Simulation summary

Crystal, Symmetry, Case, Method, Remark, Result
clean copper (111) surface, -, "tetrakis(dimethylamido)hafnium adsorbed on a full inhibitor layer of ethanol (bound by EtOH → C2H5O* + ½ H2; 4.7 per nm²), lateral cell area: 1.48 nm²", rev-vdW-DF2//r²SCAN+rVV10, not checked against measurements, molecular adsorption energy (negative if bound) -0.53 eV
ScAl7N8, Cm, "Mg on Sc's site, an ordered alloy", HSE06, not checked against measurements, emission FWHM at 300 K for electron capture in charge state 0 0.58 eV
(001)-oriented ferroelectric PbTiO₃ film (P4mm) sandwiched between short-circuited ruthenium-terminated RuAl(001) electrodes, -, "film: 17 cation layers, termination: PbO, electrodes: RuAl (CsCl prototype) strained to the film, model: abrupt single-domain", r²SCAN+rVV10, not checked against measurements, average out-of-plane polar displacement of cations relative to anions in the bulk 0.41 Å
rock salt GaN with Zn on 25% of the cation sites and Hf on 25% of the cation sites, -, "stress-free, one quasi-random Ga24Zn12Hf12N48 cell", HSE06 on r²SCAN+rVV10 geometries, the same calculation in r2SCAN+rVV10 missed its lab check, energy relative to the wurtzite phase 401.0 meV per formula unit
amorphous InGaZnO₄ with a low mass density of 5.24 g cm⁻³, -, "O atom (of a hydroxyl; neighbours Zn at 1.98 Å (which has 4 O), In at 2.15 Å (5 O), In at 2.31 Å (4 O); H at 0.967 Å; 0.97 Å from the defect) at interstitial H (charge -1; as a hydroxyl; nearest metals Zn at 2.5 Å, In at 2.7 Å, In at 2.7 Å, Zn at 3.1 Å and In at 3.3 Å)", LAK on r²SCAN geometries, "such values missed their lab check; a learned potential made the glass; it may ionize in a larger cell; metals trap two of the electrons, and in HSE06 such forms are almost never as stable as charge +1; includes a lasting rearrangement of the glass", C_Q(¹⁷O) -6.99 MHz; electric field gradient asymmetry parameter 0.25
amorphous oxide with a metal composition of In:Ga:Zn = 1:2:1, -, "O atom (bonded to 3 In; 3.07 Å from the defect) at an O vacancy holding one H (charge +1; as H on metal; the missing O was bonded to 1 In and 2 Ga; nearest metals Ga at 1.9 Å, In at 2.0 Å, Ga at 2.9 Å, In at 3.1 Å and Zn at 3.3 Å)", r²SCAN, "not checked against measurements; a learned potential made the glass; includes a lasting rearrangement of the glass; without the cell's charged background, about 0.2 eV higher per unit of positive charge; with the core hole its sign may differ", "initial-state chemical shift of the O 1s binding energy from its mean in the defect-free film -0.43 eV; O 1s binding energy shift in the initial-state approximation, relative to the same atom without the defect -0.29 eV"
polar orthorhombic (Pca21) HfO2, -, "(111) film at +1% biaxial strain, uniform polarization reversal with the polar and spacer layers swapping roles", PBEsol, the same calculation in r2SCAN+rVV10 missed its lab check; real films switch at far lower fields, "ideal coercive field from the steepest point of the switching energy profile, forward 16.2 MV/cm; homogeneous-switching coercive field from the path's steepest slope, backward 16.0 MV/cm"
CoSi₂, -, "open [112̄] step on the (111) surface, fluorite structure, unreconstructed, full Si-Co-Si trilayer termination, stoichiometric single-layer step on vicinal (375), terrace width 9.4 Å, second most stable edge in PBEsol at midpoint chemical potentials, lowest-coordinated edge atom 5-fold Si", RPBE on rescaled PBEsol geometries, the same calculation in r2SCAN+rVV10 missed its lab check, ledge formation energy per edge repeat unit 1488 meV; step energy per unit length 225.6 meV/Å